Computed values

Calculations on BaFeI4 (I4122) with r2SCAN+U+rVV10 yield a V/N of 46.3 Å^3/atom.
With r²SCAN, we obtain for B3Mo2 (Cmcm) a V/N of 9.3 Å^3/atom.
Calculations on Ca6As3O (Cmc21) with r2SCAN+rVV10 yield a V/N of 27.1 Å^3/atom.
With r²SCAN, we obtain for C2HfSe2Zr3 (P3m1) a V/N of 16.3 Å^3/atom.
With r²SCAN, we obtain for GaMgPd2 (Fm-3m) a V/N of 14.9 Å^3/atom.
Calculations on B2Ce5N6 (C2/m) with r²SCAN yield a V/N of 14.2 Å^3/atom.
Calculations on Ga9Pt4Y11 (Cmmm) with r²SCAN yield a V/N of 22.1 Å^3/atom.
Calculations on Cl4Cs2Pu (I4/mmm) with r2SCAN+rVV10 yield a V/N of 37.4 Å^3/atom.
With r²SCAN, we obtain for Ba4Pd3 (R-3m) a V/N of 33.2 Å^3/atom.
With r2SCAN+rVV10, we obtain for BaCaCl6Hg (P-31c) a V/N of 30.4 Å^3/atom.
Calculations on Y2CuGe4O12 (P-1) with r²SCAN yield a V/N of 13.2 Å^3/atom.
Calculations on AlGe4Pt3Y2 (P-4m2) with r²SCAN yield a V/N of 18.3 Å^3/atom.